Calculated properties

derived from HSE06, and from the study of self-trapping (r²SCAN+rVV10, with the carrier's self-interaction removed), with any spin-orbit correction run on tetragonal N2 S4 (space group P42nm, #102) finished: theoretical bandgap with any SOC correction, minus the depth of the hole polaron level = 1.67 eV
r2SCAN run on orthorhombic Ge1 Mn2 Ni5 (010) surface (space group Pbam, #55) finished: workfunction = 4.6 eV
r²SCAN+rVV10 run on monoclinic Bi5 In5 Sn2 (111) surface (space group C2/m, #12) finished: surface energy γ = 0.5 J m⁻²
RPBE run on tetragonal Pd3 Te1 (110) surface (space group I-4, #82) finished: DFT (RPBE) adsorption energy for H* = 0.00 eV
PBEsol run on monoclinic As2 Ca1 Cu1 O7 (space group P21/c, #14) finished: theoretical band gap = 1.0 eV
HSE06 run on tetragonal ordered Mg0.5Zn0.5Se (space group I-42d, #122), neutral Se vacancy (VSe) finished: ΔM_tot per vacancy = 0.00 μ_B
HSE06 run on cubic O4 S1 Zn1 (space group F-43m, #216) finished: formation energy = -1.5 eV atom⁻¹; vs lab value: O4 S1 Zn1 (Pnma): formation enthalpy -983 kJ/mol (298 K)
r2SCAN run on orthorhombic LaInO3 (space group Pnma), (100) surface (remark: about 0.4 eV less on a face of like energy) finished: electron affinity at the semilocal level = 2.60 eV, semilocal ionisation potential IP = E_vac − EV = 6.09 eV
r²SCAN+U run on triclinic Co3 Fe4 O24 P6 (space group P-1, #2) finished: formation energy = -2.2 eV atom⁻¹
r²SCAN+rVV10 run on Sr3Al2O6 (space group R-3), (10-11) surface finished: surface energy γ = 1.2 J m⁻²
r2SCAN run on Ti5Se (space group C2/m), no spin finished: formation energy = -0.3 eV atom⁻¹
r2SCAN run on tetragonal Be1 Fe2 Si1 (312) surface (space group I4/mmm, #139) finished: surface energy γ = 2.3 J m⁻²
r2SCAN run on W2N3 (space group P63/mmc) finished: volumetric mass density = 11.80 g/cm3, decomposition energy (negative if stable) = 376 meV atom⁻¹, crystal binding energy relative to isolated atoms = 6.25 eV atom⁻¹, electronic density of states at the Fermi level N(EF) = 0.37 per eV per atom
r2SCAN run on monoclinic Fe3 Ni6 Zn1 (113) surface (space group P21/m, #11) finished: r²SCAN adsorption energy of H = -0.71 eV, r²SCAN adsorption energy of S = -2.21 eV, E_ads(H) − E_ads(S) (r2SCAN) = 1.50 eV
r2SCAN run on monoclinic ordered IrSb0.125As2.875 (space group Pm, #6) finished: net spin moment = 0.0 μB per atom
r²SCAN+rVV10 run on Cs3Ta(O2)4 (space group I-42m) finished: shear modulus μ = 14 GPa, Young's modulus of elasticity = 37 GPa